Crystal; Space group; Case; Theory; Remark; Result
BaCu₂Se₂; Pnma; substitutional fluorine on the selenium site, site 4c at 0.34 0.25 0.46, in the growth that favours it most; r²SCAN with HSE06 band edges; -; "E_f(q = +1, E_F = E_VBM) 1.58 eV; E_f(q = 0, E_F = E_VBM) 3.03 eV; E_f(q = -1, E_F = E_VBM) 4.20 eV"
orthorhombic vanadium hemicarbide; -; neutral carbon monovacancy, C-rich; r2SCAN meta-GGA; -; "formation energy before relaxation 2.88 eV; ΔM_tot 0.0 μB"
Na₃NbS₄; Fdd2; (010) slab, S-terminated, with S, S and Na beneath, from the bulk band edges; r2SCAN meta-GGA; -; valence band maximum below the vacuum level 6.37 eV
RbTbS₂; R3̄m; (0001) slab, terminated by half a plane of Rb, with S beneath, from the bulk band edges; HSE06 hybrid DFT; 4f levels left out; CBM depth below vacuum -0.95 eV
high-temperature germanium disulphide; -; substitutional antimony on the germanium site, site 4e at 0.34 0.5 0.7, in the growth that favours it most; r²SCAN+rVV10 with HSE06 band edges; -; formation energy with the Fermi level at midgap 1.16 eV
Rb₂AgCl₃; Pnma; (100) slab, Rb-terminated, with Cl (out of AgCl), Rb, Cl, Ag (out of AgCl) and Cl beneath; r²SCAN+rVV10; -; shift of the outer Rb atoms toward the vacuum, relative to the slab midplane -0.24 angstrom
Hg2P3Cl; C2/c; (110) surface, ending in P over Hg; r2SCAN meta-GGA; -; surface formation energy 0.52 J/m²
GaAs; -; Br migration by the interstitial mechanism, zinc-blende, charge -1; RPA+ on HSE06's orbitals; not checked against measurements; barrier to long-range migration in 3D 0.85 eV
VSiO(PO₄)₂; P4/ncc; single Si ↔ V site swap, charge: 0; r²SCAN+U; -; formation energy of a close antisite pair 3.55 eV
BaLu₂O₄; Pnma; substitutional cerium on the lutetium site, site 4c at 0.07 0.25 0.39; r²SCAN with HSE06 band edges; further charges may be stable; "number of unpaired electrons per defect of charge +1 0.00; number of unpaired electrons per defect of charge 0 1"
CaZrSiO5; C2/c; (100) surface, ending in O over O and CaZrSiO, from the bulk band edges; HSE06 hybrid DFT; -; CBM depth below vacuum 1.86 eV
Ba3Ga2N4; Pnna; (111) surface, ending in Ga over Ba, from the bulk band edges; HSE06 hybrid DFT; -; CBM depth below vacuum -0.29 eV